Calculated properties

calcium tin sulfide (Ca2SnS4) (space group P2/m) / r2SCAN+rVV10 / formation energy: -1.42 eV per atom
rhodium titanium nitride (RhTi4N3) (space group R-3m) / r2SCAN meta-GGA / shear modulus: 102.7 GPa / Young's modulus: 271 GPa
HfNbMn3Zn (space group P63mc) / r2SCAN meta-GGA / bulk modulus: 108 GPa
calcium gallium telluride (Ca2Ga2Te5) (space group Pna2_1), without spin polarization / r2SCAN meta-GGA / density: 4.77 g/cm³ / cohesive energy: 3.38 eV/atom
FeNi3 (space group I4/mmm), (111) surface / r2SCAN meta-GGA / work function: 4.55 eV
Zr2WN4 (space group P63/m) / r2SCAN meta-GGA / magnetic moment: 0.00 μB per atom
iron scandium tantalum oxide (FeScTaO5) (space group Cmc2_1) / r2SCAN+U / computed band gap: 2.50 eV
KTcO(AsO4) (space group C2/c), (1 1 0) slab / r2SCAN meta-GGA / ionization energy: 4.35 eV